Simulation summary

Q: What does DFT-LDA give for ordered Sn0.5Ge0.5S2 (I-4) (remark: doubtful: it relaxed to a cell whose proportions differ from the given one's by over 8%)?
A: The elastic modulus C13 is 28.99 GPa, the elastic modulus C33 is 51.73 GPa, the elastic modulus C44 is 27.01 GPa, the Hill-averaged Poisson ratio is 0.254, the polycrystalline longitudinal sound velocity is 3.419 km/s and the polycrystalline shear wave velocity is 1.965 km/s.

Q: What does DFT (PBEsol) give for AlBCu2Se4 (I-4)?
A: The elastic modulus C13 is 69.63 GPa, the elastic modulus C33 is 121.8 GPa, the elastic modulus C44 is 49.72 GPa, the Hill-averaged Poisson ratio is 0.305, the polycrystalline longitudinal sound velocity is 5.077 km/s and the polycrystalline shear wave velocity is 2.687 km/s.

Task: estimate the DFT (PBEsol) result for SrZrTeO6 (P312).
Answer: elastic modulus C13 50.69 GPa, elastic modulus C33 91.69 GPa, elastic modulus C44 37.13 GPa, Hill-averaged Poisson ratio 0.302, polycrystalline longitudinal sound velocity 5.412 km/s and polycrystalline shear wave velocity 2.881 km/s

Q: What does DFT (PBEsol) give for NaIn3P2Se2 (P-4m2)?
A: The elastic modulus C13 is 32.96 GPa, the elastic modulus C33 is 62.29 GPa, the elastic modulus C44 is 4.61 GPa, the Hill-averaged Poisson ratio is 0.387, the polycrystalline longitudinal sound velocity is 3.627 km/s and the polycrystalline shear wave velocity is 1.557 km/s.

Task: estimate the DFT (PBEsol) result for Br6GeSbTl (P312).
Answer: elastic modulus C13 12.44 GPa, elastic modulus C33 14.19 GPa, elastic modulus C44 7.11 GPa, Hill-averaged Poisson ratio 0.355, polycrystalline longitudinal sound velocity 2.192 km/s and polycrystalline shear wave velocity 1.038 km/s

Q: What does DFT (PBEsol) give for La2O6SrZr (R3)?
A: The elastic modulus C13 is 66.77 GPa, the elastic modulus C33 is 116.8 GPa, the elastic modulus C44 is 45.53 GPa, the Hill-averaged Poisson ratio is 0.312, the polycrystalline longitudinal sound velocity is 5.439 km/s and the polycrystalline shear wave velocity is 2.845 km/s.

Q: What does DFT (PBEsol) give for AgBaN2 (P4/mmm)?
A: The elastic modulus C13 is 45.30 GPa, the elastic modulus C33 is 91.05 GPa, the elastic modulus C44 is 34.26 GPa, the unscreened plasma energy averaged over polarisation directions is 4.171 eV, the Drude plasma frequency for light polarized in the basal plane is 4.573 eV and the Drude ħω_p (c-axis component) is 3.220 eV.

Q: What does DFT (PBEsol) give for CoNiPd10 (I4/mmm)?
A: The elastic modulus C13 is 175.1 GPa, the elastic modulus C33 is 260.6 GPa, the elastic modulus C44 is 98.19 GPa, the largest atomic spin magnetic moment is 2.130 Bohr magnetons, the Hill-averaged Poisson ratio is 0.343 and the polycrystalline longitudinal sound velocity is 5.068 km/s.

Task: estimate the DFT (PBEsol) result for SeTe5Zn6 (P-4m2).
Answer: elastic modulus C13 41.63 GPa, elastic modulus C33 72.48 GPa, elastic modulus C44 32.89 GPa, Hill-averaged Poisson ratio 0.296, polycrystalline longitudinal sound velocity 3.869 km/s and polycrystalline shear wave velocity 2.082 km/s

Task: estimate the DFT (PBEsol) result for CsLi2Sb (R-3m).
Answer: elastic modulus C13 1.15 GPa, elastic modulus C33 29.97 GPa, elastic modulus C44 4.79 GPa, Hill-averaged Poisson ratio 0.213, polycrystalline longitudinal sound velocity 3.055 km/s and polycrystalline shear wave velocity 1.844 km/s

Task: estimate the DFT (PBEsol) result for MnPd5P (P4/mmm).
Answer: elastic modulus C13 133.1 GPa, elastic modulus C33 283.8 GPa, elastic modulus C44 66.82 GPa, largest atomic spin magnetic moment 4.021 Bohr magnetons, Hill-averaged Poisson ratio 0.331 and polycrystalline longitudinal sound velocity 5.289 km/s

Q: What does DFT (PBEsol) give for ordered W0.5Mo0.5Rh (P4/mmm)?
A: The elastic modulus C13 is 204.8 GPa, the elastic modulus C33 is 518.0 GPa, the elastic modulus C44 is 206.4 GPa, the unscreened plasma energy averaged over polarisation directions is 7.247 eV, the Drude plasma frequency for light polarized in the basal plane is 7.526 eV and the Drude ħω_p (c-axis component) is 6.652 eV.